Calculated properties

formula  symmetry  case  method  remark  formation energy [eV/atom]  experimental value
Cs₂Au₂HfSe₄  C222  -  SCAN  -  -1.07  -
InGa₆Sb₇  R3m  -  r2SCAN meta-GGA  -  -0.22  -
Ru₄Rh₂NiAl₇  C2/m  -  SOGGA  doubtful: it includes the strain energy of another functional's geometry  -0.80  -
MoPt₃Se₈  C2/m  -  r2SCAN+rVV10  -  -0.39  -
TaSnSe₂  P6₃/mmc  -  AM05  -  -0.65  -
Ca₂Co₂Cu  Immm  -  HSE06 hybrid DFT  doubtful  0.11  -
germanium carbide  P6̄m2  -  MS2  doubtful: it includes the strain energy of another functional's geometry  1.59  -
Al₈N₄P₂SbAs  Cm  -  GGA-PBEsol  -  -0.67  -
HfGe₂Si₃N₈  Pm  -  MACE-MPA-0 (machine-learned potential)  -  -0.81  -
trizinc diantimonide  P3̄m1  -  HSE06 hybrid DFT  doubtful: it includes the strain energy of another functional's geometry  0.01  Zn3Sb2 (phase not stated): formation enthalpy -0.0632 eV/atom (298 K)
Hf₂TaW₆  C2/m  -  vdW-DF-cx  doubtful: it includes the strain energy of another functional's geometry  0.02  -
ZrTaCoSi2  I-4m2  -  GGA-PBEsol  -  -0.49  -
Mg₂RhAu₃Zn₁₀  Cm  -  PET-OMat-S (machine-learned potential)  -  -0.23  -
BaAu2O2  I41/amd  -  DFT-LDA  doubtful: it includes the strain energy of another functional's geometry  -1.23  -
ZrScAg₈  C2/m  -  PET-MAD-S 1.6 (machine-learned potential)  -  -0.07  -
SnHfS₃Te  P3m1  -  LAK  doubtful: it includes the strain energy of another functional's geometry  -0.97  -
SbSe₂  Pa3̄  -  PET-MAD-S 1.6 (machine-learned potential)  doubtful: it includes the strain energy of another functional's geometry  0.02  -
InB₃N₄  Amm2  -  RPA@r2SCAN  -  -0.36  -
Cu₂ZnSiS₂Te₂  C2  -  PET-MAD-S 1.6 (machine-learned potential)  -  -0.44  -
Pb4Zn2Se5Te  P3m1  -  WC  doubtful: it includes the strain energy of another functional's geometry  -0.35  -
MoAu₂  P6/mmm  -  TPSS  doubtful: it includes the strain energy of another functional's geometry  0.34  -
CuCdGaS₃  Cm  P1-ordered, unlike-pair fraction 57%  DFT-LDA  doubtful: it includes the strain energy of another functional's geometry  -0.63  -
aluminium arsenate  P1  -  GGA-PBEsol  -  -1.87  AlAsO4 (P3121): formation enthalpy -1431.1 kJ/mol (298.15 K)
Hf3TiBi2As2  P-6m2  -  r2SCAN+SOC  doubtful: it includes the strain energy of another functional's geometry  -0.71  -
TiReAs₂  Pmc2₁  -  PET-OMat-S (machine-learned potential)  -  -0.41  -
SbGaF6  R-3  -  SevenNet-0 (machine-learned potential)  -  -2.42  -
CrPSiO  Pmc2₁  -  vdW-DF2  not the ground state; doubtful: it includes the strain energy of another functional's geometry  -0.76  -
MoPt₂Se₅Te  P3m1  -  rVV10  -  -0.27  -
HfTiPtS6  P3m1  -  rev-vdW-DF2  -  -1.21  -
BaAg₂IrF₈  P2/m  -  SOGGA  doubtful: it includes the strain energy of another functional's geometry  -1.82  -
ScRh₂NiB  P4/mmm  -  r2SCAN meta-GGA  -  -0.74  -
YScC3N6  Cm  -  RPA@r2SCAN  -  -0.74  -